* orthorhombic Li₂NaAsO₄ (Pmn2₁): r2SCAN meta-GGA shear modulus 33 GPa, Young's modulus 84 GPa
* rhombohedral SrRaNBr (R3̄m): r2SCAN+rVV10 shear modulus 24 GPa, Young's modulus 62 GPa